Computed values

DFT-r2SCAN predicts that ordered In0.8Ga0.2N (space group I-4) has an elastic stiffness c33 of 197.0 GPa, an elastic stiffness c44 of 95.29 GPa, a ν_H of 0.314, an empirically predicted hardness H_V of 9.623 GPa, a speed of sound (longitudinal, polycrystalline) of 5.879 km/s and a shear sound speed (polycrystalline) of 3.064 km/s. DFT-PBEsol gives BiInCl6 (space group R-3) an elastic stiffness c33 of 44.73 GPa, an elastic stiffness c44 of 20.55 GPa, a ν_H of 0.248, a speed of sound (longitudinal, polycrystalline) of 3.168 km/s, a shear sound speed (polycrystalline) of 1.833 km/s and a Debye temperature (elastic) of 203.7 K. DFT-r2SCAN gives Lu3O (space group P63/mcm) (on the lattice of Sc3O) an elastic stiffness c33 of 213.0 GPa, an elastic stiffness c44 of 68.86 GPa, a ν_H of 0.276, a speed of sound (longitudinal, polycrystalline) of 4.184 km/s, a shear sound speed (polycrystalline) of 2.328 km/s and a Debye temperature (elastic) of 292.8 K. DFT-HSE06 gives Sc2FeAl4Ga2 (space group I4/mmm) an elastic stiffness c33 of 189.7 GPa, an elastic stiffness c44 of 38.55 GPa, a ν_H of 0.259, a speed of sound (longitudinal, polycrystalline) of 6.295 km/s, a shear sound speed (polycrystalline) of 3.589 km/s and a Debye temperature (elastic) of 460.6 K. DFT-PBEsol predicts that Ag8Ga (space group I4/mmm) has an elastic stiffness c33 of 138.0 GPa, an elastic stiffness c44 of 45.33 GPa, a ν_H of 0.386, a speed of sound (longitudinal, polycrystalline) of 3.855 km/s, a shear sound speed (polycrystalline) of 1.664 km/s and a Debye temperature (elastic) of 219.7 K. DFT-PBEsol predicts that LaW2SiGeC (space group P4mm) (on the lattice of LaCr2SiGeC) has an elastic stiffness c33 of 386.9 GPa, an elastic stiffness c44 of 122.1 GPa, a ν_H of 0.290, a speed of sound (longitudinal, polycrystalline) of 6.466 km/s, a shear sound speed (polycrystalline) of 3.519 km/s and a Debye temperature (elastic) of 479.9 K. DFT-HSE06 predicts that V3W2Al (space group P4/mmm) has an elastic stiffness c33 of 347.2 GPa, an elastic stiffness c44 of 76.90 GPa, a ν_H of 0.327, a speed of sound (longitudinal, polycrystalline) of 5.626 km/s, a shear sound speed (polycrystalline) of 2.855 km/s and a Debye temperature (elastic) of 392.9 K. rev-vdW-DF2 gives TaMo2S5Te (space group P3m1) an elastic stiffness c33 of 51.49 GPa, an elastic stiffness c44 of 16.93 GPa and a ν_H of 0.228. DFT-r2SCAN gives ordered Mo3Sn0.5Si0.5 (space group P4/mmm) an elastic stiffness c33 of 291.5 GPa, an elastic stiffness c44 of 104.7 GPa, a ν_H of 0.376, a speed of sound (longitudinal, polycrystalline) of 5.786 km/s, a shear sound speed (polycrystalline) of 2.582 km/s and a Debye temperature (elastic) of 346.6 K. DFT (LDA) gives Ba4BiTe2I (space group I4/mmm) an elastic stiffness c33 of 79.49 GPa, an elastic stiffness c44 of 8.88 GPa, a ν_H of 0.281, a speed of sound (longitudinal, polycrystalline) of 3.142 km/s, a shear sound speed (polycrystalline) of 1.734 km/s and a Debye temperature (elastic) of 166.4 K. DFT-HSE06 predicts that RaP2O6 (space group P-31m) (on the lattice of RaAs2O6) has an elastic stiffness c33 of 141.6 GPa, an elastic stiffness c44 of 39.41 GPa, a ν_H of 0.185, a speed of sound (longitudinal, polycrystalline) of 5.608 km/s, a shear sound speed (polycrystalline) of 3.486 km/s and a Debye temperature (elastic) of 475.1 K. DFT-r2SCAN gives HfZr7C4O (space group R3m) an elastic stiffness c33 of 270.5 GPa, an elastic stiffness c44 of 59.90 GPa, a ν_H of 0.270, a speed of sound (longitudinal, polycrystalline) of 6.140 km/s, a shear sound speed (polycrystalline) of 3.446 km/s and a Debye temperature (elastic) of 456.4 K. DFT-PBEsol gives Zr2Te (space group P63/mmc) an elastic stiffness c33 of 223.3 GPa, an elastic stiffness c44 of 72.00 GPa, a ν_H of 0.263, a speed of sound (longitudinal, polycrystalline) of 4.941 km/s, a shear sound speed (polycrystalline) of 2.804 km/s and a Debye temperature (elastic) of 323.8 K. BEEF-vdW gives RhTeBr (space group P3m1) an elastic stiffness c33 of 12.34 GPa, an elastic stiffness c44 of 2.73 GPa and a ν_H of 0.280. DFT-PBEsol gives Pt5GeP (space group P4/mmm) an elastic stiffness c33 of 317.8 GPa, an elastic stiffness c44 of 10.19 GPa, a ν_H of 0.427, a speed of sound (longitudinal, polycrystalline) of 4.046 km/s, a shear sound speed (polycrystalline) of 1.447 km/s and a Debye temperature (elastic) of 197.3 K. DFT-PBEsol predicts that ordered ScSe0.2Te0.8 (space group R-3m) has an elastic stiffness c33 of 97.84 GPa, an elastic stiffness c44 of 58.82 GPa, a ν_H of 0.301, a speed of sound (longitudinal, polycrystalline) of 4.524 km/s, a shear sound speed (polycrystalline) of 2.414 km/s and a Debye temperature (elastic) of 280.5 K. DFT-HSE06 predicts that Ti5WRe4 (space group P4/mmm) (at 4 GPa) has an elastic stiffness c33 of 300.6 GPa, an elastic stiffness c44 of 41.74 GPa, a ν_H of 0.405, a speed of sound (longitudinal, polycrystalline) of 4.921 km/s, a shear sound speed (polycrystalline) of 1.963 km/s and a Debye temperature (elastic) of 269.8 K. DFT-r2SCAN predicts that Hf5Zn4Al (space group P4/mmm) has an elastic stiffness c33 of 132.8 GPa, an elastic stiffness c44 of 85.65 GPa, a ν_H of 0.350, a speed of sound (longitudinal, polycrystalline) of 4.029 km/s, a shear sound speed (polycrystalline) of 1.935 km/s and a Debye temperature (elastic) of 248.0 K. DFT-PBEsol gives chalcopyrite LiInTe2 (space group I-42d) an elastic stiffness c33 of 38.31 GPa, an elastic stiffness c44 of 14.82 GPa, a ν_H of 0.324, a speed of sound (longitudinal, polycrystalline) of 2.867 km/s, a shear sound speed (polycrystalline) of 1.462 km/s and a Debye temperature (elastic) of 153.0 K. DFT-r2SCAN gives ZrAgSn (space group P-62m) (at the lattice parameters of ZrAgAl) an elastic stiffness c33 of 196.0 GPa, an elastic stiffness c44 of 63.65 GPa, a ν_H of 0.403, a speed of sound (longitudinal, polycrystalline) of 4.999 km/s, a shear sound speed (polycrystalline) of 2.019 km/s and a Debye temperature (elastic) of 256.4 K. DFT-r2SCAN predicts that VMoP2 (space group P63/mmc) has an elastic stiffness c33 of 444.9 GPa, an elastic stiffness c44 of 207.7 GPa, a ν_H of 0.217, a speed of sound (longitudinal, polycrystalline) of 7.910 km/s, a shear sound speed (polycrystalline) of 4.756 km/s and a Debye temperature (elastic) of 652.5 K. DFT-r2SCAN predicts that CsCuSe (space group P63/mmc) (at the lattice parameters of TlCuSe) has an elastic stiffness c33 of 104.1 GPa, an elastic stiffness c44 of 41.22 GPa, a ν_H of 0.302, a speed of sound (longitudinal, polycrystalline) of 4.411 km/s, a shear sound speed (polycrystalline) of 2.348 km/s and a Debye temperature (elastic) of 271.2 K. DFT-r2SCAN gives MnNi2Ga3 (space group P4/mmm) (remark: not the ground state) an elastic stiffness c33 of 158.6 GPa, an elastic stiffness c44 of 89.06 GPa, a maximum site-projected spin moment of 3.387 Bohr magnetons, a ν_H of 0.339, a speed of sound (longitudinal, polycrystalline) of 4.882 km/s and a shear sound speed (polycrystalline) of 2.410 km/s. DFT-PBEsol predicts that BaSrSc4O8 (space group P-31m) has an elastic stiffness c33 of 113.7 GPa, an elastic stiffness c44 of 34.45 GPa and a ν_H of 0.434.